Simulation summary

rhombohedral LiAgBi2O6 (lithium silver bismuth oxide) in R32
functional: MACE-MPA-0 (machine-learned potential)
formation energy per atom: -1.02 eV atom⁻¹

orthorhombic CdSeO3 in Pnma, +3.38% [010]/[100] shear strain
functional: MACE-MPA-0 (machine-learned potential)
E_strained − E_unstrained: 0.760 meV atom⁻¹
shear stress σs: 0.507 GPa

SnZnS2 in R3m, -1.2% biaxial strain in the (0001) plane
functional: LDA
E_strained − E_unstrained: 2.557 meV atom⁻¹
average in-plane stress (tensile positive): -1.462 GPa

SnSSe in Cm, +2% uniaxial strain along [010], other dimensions held
functional: PBE+D3(BJ)
conduction-band effective mass: 0.33 m_0

trigonal TiSSe in P3m1
functional: LDA
density of states within about 0.2 eV of the Fermi energy: 0.269 states/eV per atom
average band velocity magnitude at EF: 3.719 10⁵ m/s

trigonal PtW2Se2Te4 in P3m1, constrained to the Cr2PtSe2Te4 lattice
functional: HSEsol
theoretical VBM–CBM gap: 0.00 eV

Pt3CdSe4 (platinum cadmium selenide), two-dimensional structure, constrained to the Pt3GeSe4 lattice
functional: PBE
remark: doubtful
conduction band minimum below the vacuum level: 4.86 eV

hexagonal ZrN (zirconium nitride) in P63/mmc, (0001) plane strained biaxially by +1.6%
functional: optB88-vdW
remark: without LO-TO splitting
highest Γ-point phonon frequency: 615 cm^-1

rhombohedral ordered In0.625Al0.375P in R3m, R3m atomic arrangement with 25% mixed pairs
functional: GFN1-xTB (tight binding)
volume per atom: 24.6 A^3/atom

rhombohedral ordered Hf0.8Zr0.2N in R-3m
functional: PET-MAD-S 1.6 (machine-learned potential)
Voigt–Reuss–Hill shear modulus: 130.7 GPa
Hill-averaged Young's modulus: 328.2 GPa
elastic stiffness coefficient c11: 387.8 GPa
elastic stiffness coefficient c12: 120.1 GPa
elastic stiffness coefficient c13: 163.1 GPa
elastic stiffness coefficient c33: 344.9 GPa

orthorhombic Nb2O5 (niobium oxide) in Pmm2, (010) plane strained biaxially by +0.5%
functional: PBEsol
longest Nb bond length in the first coordination shell: 2.285 Å
out-of-plane strain normal to (010): -0.319 %

cubic SrTiO3 in Pm-3m, -1.5% biaxial strain in the (001) plane
functional: LAK
theoretical minimum direct energy gap: 2.809 eV
experiment: unstrained SrTiO3 (cubic perovskite, Pm-3m): smallest direct gap 3.75 eV